Computed values

- bare Ge(100), with buckled dimers (p(2×2)), etch step (*Ge)2(*GeF)GeF → (*Ge)2GeF2 + *Ge (F moving from its neighbour; once the site has reacted with 1 F2), 1.28 nm² cell: r2SCAN+rVV10 (remark: not checked against measurements) reaction energy 1.13 eV
- amorphous SiO2 with 4.1 OH per nm², reaction [CH3O3S]* + MoO2Cl2 → Cl* + [CH3O3S]MoO2Cl at a full inhibitor layer of methanesulfonic acid (bound by MeSO3H + OH* → CH3SO3* + H2O; 3.4 per nm²), 1.45 nm² cell: optB88-vdW//r2SCAN+rVV10 (remark: not checked against measurements; one patch of a glass that a learned potential made; the slab has a lower form) reaction energy from the separated reactants to the adsorbed products -0.11 eV, reaction energy including product desorption, relative to the separated reactants 0.74 eV
- formation of cyclo[CCHCHCHCHCH]* and H* from C<sub>6</sub>H<sub>6</sub>* on the (111) surface of Cu: rev-vdW-DF2 (remark: not checked against measurements) reaction energy for separately adsorbed reactants and products 0.92 eV
- the reaction CH3C(C)CH* → CH3CC* + CH* on Mo(110): r2SCAN+rVV10//rev-vdW-DF2 (remark: not checked against measurements) reaction energy for separately adsorbed reactants and products -0.96 eV
- the reaction CHCHCHCHC* → CHCCHCHC* + H* on W(110): r2SCAN+rVV10//rev-vdW-DF2 (remark: not checked against measurements) reaction energy for separately adsorbed reactants and products -1.01 eV
- amorphous Si3N4 with 4.3 NH2 and 4.3 NH per nm², carrying the product of N-H* + Ru(C6H6)(chd) → N-Ru(C6H6)(chd·H)*, reaction Ru(C6H6)(chd·H)* + H2 → RuH(C6H6)(chd·H)* + H* (with that H on an atom that held the fragment), 1.16 nm² cell: rev-vdW-DF2//r2SCAN+rVV10 (remark: not checked against measurements; its edge-sharing tetrahedra may be unusually reactive; one patch of a glass that a learned potential made; the precursor's own reaction is doubtful; the slab has a lower form) reaction energy from the separated reactants to the adsorbed products -0.38 eV
- amorphous Al2O3 with 7.2 OH per nm², reaction O-H* + MoCp2H2 → O-MoH2(C5H5)* + CpH (MoCp2H2 = bis(cyclopentadienyl)dihydridomolybdenum) at a full inhibitor layer of acetylacetone (enol) (bound by Hacac + OH* → C5H7O2* + H2O; 3.6 per nm²), less one molecule per cell,, 1.11 nm² cell: HSE06-D3(BJ)//r2SCAN+rVV10 (remark: not checked against measurements; one patch of a glass that a learned potential made; the slab has a lower form) reaction energy from the separated reactants to the adsorbed products 2.16 eV
- OH-covered Cu<sub>2</sub>O(100) (5.6 bridging OH per nm²), a model for native Cu oxide, reaction O-H* + HfCp2Cl2 → O-Hf(C5H5)2Cl* + HCl (HfCp2Cl2 = dichlorobis(cyclopentadienyl)hafnium), 1.43 nm² supercell: optB88-vdW//r2SCAN+rVV10 (remark: not checked against measurements) reaction energy from the separated reactants to the adsorbed products -0.70 eV, reaction energy including product desorption, relative to the separated reactants -0.38 eV, ΔE, separated reactants → separated products, annealed surface -0.56 eV, ΔE<sub>des</sub> (gaseous product) 0.32 eV
- reaction Ti(Cp)* → Ti(cyclo[CCHCHCHCH])* + H* on Al-terminated Al3Ti(110): RPBE//rev-vdW-DF2 (remark: this method puts whole depositions too far uphill) reaction energy for separately adsorbed reactants and products 0.93 eV
- dissociation step *CH<sub>2</sub>C(O)CHCC → *CCCHCO + *CH<sub>2</sub> on the (10-11) facet of Ru: optB88-vdW//rev-vdW-DF2 (remark: not checked against measurements) reaction energy for separately adsorbed reactants and products 0.20 eV
- reaction SiI* → I* + Si* on Si/Ti-terminated C54-TiSi2(131) (axes a < b < c): r2SCAN+rVV10//rev-vdW-DF2 (remark: not checked against measurements; the surface itself rearranges) reaction energy for separately adsorbed reactants and products -1.14 eV
- otherwise clean Si(001)-2x1 strained in plane by +3.0%, reaction H* + H* → H2(g) (recombinative desorption) at neighbouring atoms of two dimers in one row (Si-H and Si-H), 2.51 nm² surface cell: r2SCAN+rVV10 (remark: not checked against measurements; a bare dimer is flat rather than buckled in some state; on this stretched face a flat dimer may be lower) reaction energy with products at infinite separation 2.07 eV, reaction energy ΔE before by-product desorption, products adsorbed 2.05 eV, desorption energy of the volatile product 0.02 eV
- elementary step SiHF<sub>2</sub>* → SiF<sub>2</sub>* + H* on the Ni-terminated (100) surface of δ-Ni<sub>2</sub>Si (axes b < a < c): RPBE//rev-vdW-DF2 (remark: not checked against measurements) reaction energy for separately adsorbed reactants and products 0.36 eV
- bare TiN(100), reaction RuCp2 → C10H9Ru* + H* (by C-H scission, on the surface's metal atoms; RuCp2 = bis(cyclopentadienyl)ruthenium) at a full inhibitor layer of trimethoxy(propyl)silane (bound by Si(nPr)(OMe)3 → SiC5H13O2* + CH3O*; 1.7 per nm²), 1.78 nm² cell: optB88-vdW//r2SCAN+rVV10 (remark: not checked against measurements) reaction energy from the separated reactants to the adsorbed products 1.67 eV
- the reaction MoO2Cl2* + H* → MoO2Cl* + HCl* on Mo/N-terminated β-Mo2N(001): RPBE//rev-vdW-DF2 (remark: this method puts whole depositions too far uphill) reaction energy for separately adsorbed reactants and products 2.10 eV
- phosphosilicate glass with one P to eight Si (modelled as Si32P4O74), reaction P-O + H2O → P-OH + H-O of one molecule with one P-O bond, at one 1.56 Å bond picked for a low transition state, with the attacked P bonded to 4 O, and the leaving O to 1 P and 1 Si at an angle of 153° to the bond: PBE0-D3(BJ) on r2SCAN+rVV10 geometries (remark: the same calculation in r2SCAN+rVV10 missed its lab check on reaction energies; the glass is a bond-switching model) reaction energy relative to the gas-phase molecule and the pristine glass (negative = exothermic) -0.09 eV
- bare RuO2(110), etch step HBr(g) → Br (on 1 Ru) + H (on 1 O) (HBr splitting its H-Br bond, starting over Ru and O), 1.18 nm² cell: rev-vdW-DF2//r2SCAN+rVV10 (remark: not checked against measurements; its electronic state is in doubt; r2SCAN+rVV10's magnetism here may be an artefact) ΔE<sub>rxn</sub> (separated reactants → product) -2.17 eV
- the reaction Al(C2H5)F2* → AlF2* + C2H5* on Al-terminated γ-TiAl(110): RPBE//rev-vdW-DF2 (remark: this method puts whole depositions too far uphill) reaction energy for separately adsorbed reactants and products 0.45 eV
- bond-breaking step that turns adsorbed SiF<sub>2</sub> into adsorbed SiF plus fluorine adatom on Si/Ti-terminated Ti<sub>5</sub>Si<sub>3</sub>(0001): RPBE//rev-vdW-DF2 (remark: not checked against measurements; the program warned about an electronic state; its magnetic state may differ from rev-vdW-DF2's) reaction energy for separately adsorbed reactants and products -0.60 eV
- Si<sub>0.5</sub>Ge<sub>0.5</sub>(100)-(2×1) with one F per dimer atom, etch step (*Ge)SiF3 + HF(g) → *GeH + SiF4(g) (HF breaking the last Si-Ge back bond; once the site has reacted with 2 F2), initial Si site coordination: 3 F at 1.56/1.59/1.59 Å + 1 Ge at 2.36 Å, A<sub>cell</sub> = 1.22 nm²: r2SCAN+rVV10 (remark: not checked against measurements; one random arrangement of the alloy; other bonds change too) reaction energy at infinite separation of both reactants and products -1.14 eV, ΔE<sub>rxn</sub> (separated reactants → adsorbed products, before desorption) -1.66 eV, energy to desorb the gaseous product 0.53 eV
- amorphous HfO<sub>2</sub> film surface with an areal OH density of 6.7/nm², reaction [C6H5N]H* + Hf(NEtMe)4 → [C6H5N]Hf(NEtMe)3* + HNEtMe (Hf(NEtMe)4 = tetrakis(ethylmethylamido)hafnium) at a full inhibitor layer of aniline (bound by aniline + OH* → C6H6N* + H2O; 4.2 per nm²), 1.19 nm² supercell: r2SCAN+rVV10 (remark: not checked against measurements; one patch of a glass that a learned potential made) reaction energy from the separated reactants to the adsorbed products 1.50 eV, reaction energy including product desorption, relative to the separated reactants 1.06 eV
- reaction NiCl* → Ni* + Cl* on Al/Ni-terminated NiAl(110) precovered with 7.5 AlCl per nm², surface cell area 0.94 nm²: r2SCAN+rVV10//rev-vdW-DF2 (remark: this method puts whole depositions too far uphill; the layer rearranges into a higher form than its reference, and a lower one may exist; an adsorbed state may be short-lived) reaction energy for separately adsorbed reactants and products -0.88 eV
- CHCHC* dissociation to CCHC* + H* on CH<sub>3</sub>C/Rh(111) with 4.0 CH<sub>3</sub>C species/nm², surface cell area 1.01 nm²: RPBE//rev-vdW-DF2 (remark: not checked against measurements) reaction energy for separately adsorbed reactants and products 0.13 eV
- the reaction SiBr2Cl* → SiBr2* + Cl* on Si-terminated NbSi2(10-12): optB88-vdW//rev-vdW-DF2 (remark: not checked against measurements) reaction energy for separately adsorbed reactants and products -0.26 eV